According to r²SCAN+rVV10, an inhibitor layer of aniline (bound by aniline → C6H6N* + ½ H2) on clean (111) facet of Cu (1.48 nm² slab cell, inhibitor loading 0.7 molecules/nm²) has a fractional surface coverage by the molecules' van der Waals spheres of 0.25, a largest pinhole diameter of 8.0 angstrom and a ⟨z_top⟩ of the adsorbed molecules relative to the surface of 3.5 angstrom. According to r²SCAN+rVV10, an inhibitor layer of butanal (bound by butanal → C4H7O* + ½ H2) on clean (0001) facet of Ru (1.57 nm² slab cell, inhibitor loading 0.6 molecules/nm²) has a fractional surface coverage by the molecules' van der Waals spheres of 0.18, a largest pinhole diameter of 9.6 angstrom and a ⟨z_top⟩ of the adsorbed molecules relative to the surface of 4.6 angstrom. According to r²SCAN+rVV10, an inhibitor layer of diethyl disulfide (bound by Et2S2 → 2 C2H5S*) on clean (110) facet of Mo (1.54 nm² slab cell, inhibitor loading 0.7 molecules/nm²) has a fractional surface coverage by the molecules' van der Waals spheres of 0.24, a largest pinhole diameter of 8.9 angstrom and a ⟨z_top⟩ of the adsorbed molecules relative to the surface of 5.1 angstrom. According to r²SCAN+rVV10, an inhibitor layer of butanethiol (bound by BuSH + OH* → C4H9S* + H2O) on ZnO(0001) (wurtzite, hydroxylated, bridging OH 5.6/nm²) (1.44 nm² slab cell, inhibitor loading 0.7 molecules/nm²) has a fractional surface coverage by the molecules' van der Waals spheres of 0.23, a largest pinhole diameter of 8.5 angstrom and a ⟨z_top⟩ of the adsorbed molecules relative to the surface of 3.3 angstrom. At the r²SCAN+rVV10 level, an inhibitor layer of tris(dimethylamino)(methyl)silane (bound by SiMe(NMe2)3 + H* → SiC5H15N2* + C2H7N) on amorphous HfO₂ with 6.7 OH/nm² (1.19 nm² slab cell, inhibitor loading 0.8 molecules/nm²) (remark: one patch of a glass that a learned potential made; this layer may not form) shows a fractional surface coverage by the molecules' van der Waals spheres of 0.39, a largest pinhole diameter of 7.4 angstrom and a ⟨z_top⟩ of the adsorbed molecules relative to the surface of 4.1 angstrom. At the r²SCAN+rVV10 level, an inhibitor layer of (dimethylamino)dimethyl(3,3,3-trifluoropropyl)silane (bound by SiMe2(C2H4CF3)(NMe2) + H* → SiC5H10F3* + C2H7N) on amorphous Al₂O₃ with 7.2 OH/nm² (1.11 nm² slab cell, inhibitor loading 0.9 molecules/nm²) (remark: one patch of a glass that a learned potential made; the slab has a lower form) shows a fractional surface coverage by the molecules' van der Waals spheres of 0.43, a largest pinhole diameter of 5.9 angstrom and a ⟨z_top⟩ of the adsorbed molecules relative to the surface of 3.6 angstrom. At the r²SCAN+rVV10 level, an inhibitor layer of acetylacetone (enol) (bound by Hacac → C5H7O2* + ½ H2) on bare Co(0001) (1.47 nm² cell, 0.7 molecules per nm²) shows a fractional surface coverage by the molecules' van der Waals spheres of 0.25, a largest pinhole diameter of 8.0 angstrom and a ⟨z_top⟩ of the adsorbed molecules relative to the surface of 4.0 angstrom. According to r²SCAN+rVV10, an inhibitor layer of ethanol (bound by EtOH + OH* → C2H5O* + H2O) on amorphous SiO2 with 4.1 OH per nm² (1.45 nm² cell, 0.7 molecules per nm²) (remark: one patch of a glass that a learned potential made; the slab has a lower form; this layer may not form) has a fractional surface coverage by the molecules' van der Waals spheres of 0.14, a largest pinhole diameter of 11.1 angstrom and a ⟨z_top⟩ of the adsorbed molecules relative to the surface of 1.4 angstrom. According to r²SCAN+rVV10, an inhibitor layer of aniline (bound by aniline → C6H6N* + ½ H2) on bare TiN(100) slab (1.78 nm² slab cell, inhibitor loading 0.6 molecules/nm²) (remark: its electronic state is in doubt) has a fractional surface coverage by the molecules' van der Waals spheres of 0.21, a largest pinhole diameter of 11.3 angstrom and a ⟨z_top⟩ of the adsorbed molecules relative to the surface of 3.6 angstrom. At the r²SCAN+rVV10 level, an inhibitor layer of acetic acid (bound by AcOH + OH* → C2H3O2* + H2O) on amorphous Ta₂O₅ with 4.7 OH/nm² (1.27 nm² slab cell, inhibitor loading 0.8 molecules/nm²) (remark: one patch of a glass that a learned potential made; the slab has a lower form) shows a fractional surface coverage by the molecules' van der Waals spheres of 0.16, a largest pinhole diameter of 10.2 angstrom and a ⟨z_top⟩ of the adsorbed molecules relative to the surface of 0.7 angstrom. At the r²SCAN+rVV10 level, a full inhibitor layer of butyltrihydroxysilane (bound by Si(nBu)(OH)3 → SiC4H11O3* + ½ H2) on clean (110) facet of W (1.48 nm² slab cell, inhibitor loading 5.4 molecules/nm²) (remark: its electronic state is in doubt; some protons have moved) shows a fractional surface coverage by the molecules' van der Waals spheres of 1, a largest pinhole diameter of 0.0 angstrom and a ⟨z_top⟩ of the adsorbed molecules relative to the surface of 8.9 angstrom. At the r²SCAN+rVV10 level, an inhibitor layer of acetic acid (bound by AcOH + OH* → C2H3O2* + H2O) on amorphous WO₃, OH coverage 4.1 nm⁻² (native WOx model) (1.46 nm² slab cell, inhibitor loading 0.7 molecules/nm²) (remark: one patch of a glass that a learned potential made) shows a fractional surface coverage by the molecules' van der Waals spheres of 0.11, a largest pinhole diameter of 10.6 angstrom and a ⟨z_top⟩ of the adsorbed molecules relative to the surface of 2.5 angstrom. According to r²SCAN+rVV10, an inhibitor layer of butanethiol (bound by BuSH → C4H9S* + H*) on bare TiC(100) (1.21 nm² cell, 0.8 molecules per nm²) has a fractional surface coverage by the molecules' van der Waals spheres of 0.30, a largest pinhole diameter of 6.5 angstrom and a ⟨z_top⟩ of the adsorbed molecules relative to the surface of 5.2 angstrom. According to r²SCAN+rVV10, an inhibitor layer of aniline (bound by aniline + Cl* → C6H6N* + HCl) on Cl-passivated Si(100)-2×1 with each dimer atom bonded to one Cl (1.18 nm² slab cell, inhibitor loading 0.8 molecules/nm²) (remark: this layer may not form) has a fractional surface coverage by the molecules' van der Waals spheres of 0.20, a largest pinhole diameter of 9.6 angstrom and a ⟨z_top⟩ of the adsorbed molecules relative to the surface of 4.5 angstrom. At the r²SCAN+rVV10 level, a full inhibitor layer of pyridine (bound by pyridine → pyridine*) on wurtzite CoO(0001) with 5.7 bridging OH per nm² (a model of cobalt's native oxide) (1.40 nm² cell, 2.8 molecules per nm²) (remark: this layer may not form) shows a fractional surface coverage by the molecules' van der Waals spheres of 0.60, a largest pinhole diameter of 2.3 angstrom and a ⟨z_top⟩ of the adsorbed molecules relative to the surface of 4.4 angstrom. According to r²SCAN+rVV10, an inhibitor layer of butanethiol (bound by BuSH → C4H9S* + H*) on bare (010) surface plane of NiSi (Pnma indexing, shortest cell edge along b) (1.13 nm² slab cell, inhibitor loading 0.9 molecules/nm²) (remark: the slab has a lower form) has a fractional surface coverage by the molecules' van der Waals spheres of 0.33, a largest pinhole diameter of 7.0 angstrom and a ⟨z_top⟩ of the adsorbed molecules relative to the surface of 5.1 angstrom. According to r²SCAN+rVV10, an inhibitor layer of butylphosphonic acid (bound by BuPO3H2 + OH* → PC4H10O3* + H2O) on hydroxylated monoclinic ZrO₂(-111) facet bearing 4.5 bridging OH groups per square nanometer (1.33 nm² slab cell, inhibitor loading 0.8 molecules/nm²) has a fractional surface coverage by the molecules' van der Waals spheres of 0.29, a largest pinhole diameter of 7.2 angstrom and a ⟨z_top⟩ of the adsorbed molecules relative to the surface of 4.2 angstrom. According to r²SCAN+rVV10, a full inhibitor layer of butylphosphonic acid (bound by BuPO3H2 → PC4H10O3* + H*) on AlN(0001), with NH2 on three in four of the top Al atoms and NH3 on the rest (1.00 nm² cell, 4.0 molecules per nm²) (remark: some protons have moved; the polar slab has an unscreened field; this layer may not form) has a fractional surface coverage by the molecules' van der Waals spheres of 0.98, a largest pinhole diameter of 0.9 angstrom and a ⟨z_top⟩ of the adsorbed molecules relative to the surface of 8.2 angstrom. According to r²SCAN+rVV10, an inhibitor layer of aniline (bound by aniline → C6H6N* + H*, opening a bond of the surface) on Si0.5Ge0.5(100)-(2×1), with one H on each dimer atom (1.22 nm² cell, 0.8 molecules per nm²) (remark: this layer may not form) has a fractional surface coverage by the molecules' van der Waals spheres of 0.29, a largest pinhole diameter of 8.2 angstrom and a ⟨z_top⟩ of the adsorbed molecules relative to the surface of 4.9 angstrom. According to r²SCAN+rVV10, an inhibitor layer of acetic acid (bound by AcOH + OH* → C2H3O2* + H2O) on amorphous MoO₃ with 4.1 × 10¹⁴ OH/cm² (model of Mo native oxide) (1.46 nm² slab cell, inhibitor loading 0.7 molecules/nm²) (remark: one patch of a glass that a learned potential made) has a fractional surface coverage by the molecules' van der Waals spheres of 0.13, a largest pinhole diameter of 10.0 angstrom and a ⟨z_top⟩ of the adsorbed molecules relative to the surface of 2.6 angstrom. At the r²SCAN+rVV10 level, an inhibitor layer of ethanol (bound by EtOH + OH* → C2H5O* + H2O) on amorphous TiO2 with 4.1 OH per nm² (1.46 nm² cell, 0.7 molecules per nm²) (remark: one patch of a glass that a learned potential made; sensitive to the site) shows a fractional surface coverage by the molecules' van der Waals spheres of 0.14, a largest pinhole diameter of 9.8 angstrom and a ⟨z_top⟩ of the adsorbed molecules relative to the surface of 1.3 angstrom. According to r²SCAN+rVV10, an inhibitor layer of (dimethylamino)trimethylsilane (bound by SiMe3(NMe2) → SiC5H14N* + ½ H2) on clean (111) facet of Pt (1.67 nm² slab cell, inhibitor loading 0.6 molecules/nm²) has a fractional surface coverage by the molecules' van der Waals spheres of 0.26, a largest pinhole diameter of 8.7 angstrom and a ⟨z_top⟩ of the adsorbed molecules relative to the surface of 5.5 angstrom.